According to r2SCAN meta-GGA, trigonal C1 N2 Ti3 in P-3m1 has a formation energy of -1.6 eV atom⁻¹.
According to r2SCAN+rVV10, cubic S1 Se7 Zn8 in F-43m has a formation energy of -0.8 eV atom⁻¹.
At the r2SCAN meta-GGA level, orthorhombic Al4 Ca1 O8 Pb1 in Imm2 shows a formation energy of -3.0 eV atom⁻¹.
At the r2SCAN meta-GGA level, Ga2IrO6 in Pnnm shows a formation energy of -1.4 eV atom⁻¹.